Computed values

- rhombohedral Bi2FeO6Sr in R3, rhombohedral: DFT (r2SCAN) lattice constant a 5.776 Å, lattice constant c 15.21 Å, density 7.450 g/cm³, mean distance to the nearest neighbour 2.140 Å, shortest distance from Bi to its first shell of neighbours 2.219 Å, longest distance from Bi to its first shell of neighbours 2.421 Å
- cubic Fe4ReTi in F-43m, cubic: rSCAN net moment 1.7 μB/atom
- cubic MnRh7 in Fm-3m, cubic: hybrid DFT (HSE06) (remark: doubtful: it includes the strain energy of another functional's geometry) energy of formation -0.2 eV/atom
- hexagonal Cd3La3RhSn2 in P-62m, hexagonal: PBEsol+SOC density of states within about 0.2 eV of the Fermi level 0.491 states/eV per atom
- MnCoFe2Ni2 in P2/m, on the lattice of MnCoPt2Ni2: DFT (PBEsol) spin polarisation near the Fermi level -52.13 %, largest spin moment on one atom 3.228 μB
- paramontroseite O2V, -1% uniaxial strain along [001]: BEEF-vdW density of states within about 0.4 eV of the Fermi level 0.509 states/eV per atom, spin polarisation near the Fermi level 95.45 %, largest spin moment on one atom 1.050 μB
- Hf6CuTeSe in P-6: SevenNet-l3i5 (machine-learned potential) bulk modulus 105 GPa
- orthorhombic Au5CoFePt in Pmm2, orthorhombic: PET-OMat-S (machine-learned potential) volume 16 Å³/atom
- PuO in R-3m, +2.4% uniaxial strain along [1-100]: DFT (PBEsol) lattice constant c 8.471 Å, density 15.19 g/cm³, mean distance to the nearest neighbour 2.418 Å, shortest distance from O to its first shell of neighbours 2.418 Å, longest distance from O to its first shell of neighbours 2.433 Å, mean transverse strain -0.702 %; vs observed: unstrained PuO (fcc, Fm-3m): density = 14.17 g/cm³ (X-ray density for Pu atomic weight 244)
- monoclinic Hg2S3TeZn2 in Cm, monoclinic: DFT (r2SCAN) lattice constant a 13.69 Å, lattice constant b 4.132 Å, lattice constant c 7.135 Å, density 6.322 g/cm³, mean distance to the nearest neighbour 2.419 Å, β of the conventional cell 100.2 °
- orthorhombic CoFeMnPt in Imm2, orthorhombic, -2.4% uniaxial strain along [100]: HSE12s (remark: doubtful: it relaxed to a cell whose proportions differ from the given one's by over 8%) density of states within about 0.4 eV of the Fermi level 0.322 states/eV per atom, largest spin moment on one atom 4.455 μB, energy relative to the unstrained cell 6.346 meV/atom, uniaxial stress, positive in tension -3.461 GPa
- orthorhombic Ag3Au4 in Immm, orthorhombic: DFT (PBEsol) lowest optical phonon at the zone centre (negative if imaginary) 36.32 cm⁻¹
- orthorhombic Na3SbTe4 in Cmmm, orthorhombic: hybrid DFT (HSE06) calculated band gap 0.0 eV
- tetragonal Au2Ni3Zn3 in P-4m2, tetragonal, -1.5% uniaxial strain along [001]: DFT (r2SCAN) mean transverse strain 0.603 %
- trigonal CI2Sc2 in P-3m1, trigonal: PET-OMat-S+D3(BJ) (machine-learned potential) volume 23 Å³/atom
- rhombohedral Ba3O8V2 in R-3m, rhombohedral, -2% biaxial strain in the (0001) plane: GW (G0W0 from r²SCAN) calculated band gap 6.3 eV; vs observed: unstrained Ba3O8V2 (rhombohedral, R-3m): optical gap = 4.0 eV (fundamental absorption boundary, optical absorption)
- triclinic C10HgMn2O10 in P-1, triclinic, at 4.5 GPa: HSE06+BSE binding energy of the lowest direct exciton 1.007 eV, energy of the lowest bright exciton 3.328 eV, refractive index at 589 nm with excitons 2.309
- tetragonal AgAuBa4N2Rh2 in I4/mmm, tetragonal: DFT (r2SCAN) lattice constant a 8.122 Å, lattice constant c 7.608 Å, density 7.199 g/cm³, mean distance to the nearest neighbour 2.598 Å
- triclinic AlBrI2 in P-1, triclinic, at 2 GPa: HSE06+D3 volume 34 Å³/atom
- rhombohedral Sb3Se4 in R-3m, rhombohedral, -2.4% uniaxial strain along [11-20]: rev-vdW-DF2 volume 27 Å³/atom
- fergusonite LaNbO4, +2.25% shear strain between [100] and [010]: PET-MAD-S 1.6+D3(BJ) (machine-learned potential) energy relative to the unstrained cell 1.035 meV/atom, shear stress 1.063 GPa
- trigonal Br6CdCrK in P312, trigonal, +1% biaxial strain in the (0001) plane: hybrid DFT (HSE06) net moment 0.3 μB/atom
- wurtzite CdSe in P6_3mc, hexagonal, -2.4% uniaxial strain along [1-100]: DFT (PBEsol) mean electron mass 0.05 m_e; vs observed: unstrained CdSe (wurtzite, P63mc): electron mass = 0.13 m_e (300 K)
- tetragonal Fe5Ni2Rh in I4/mmm, tetragonal, on the lattice of Fe5RhPt2: DFT (PBEsol) net moment 2.0 μB/atom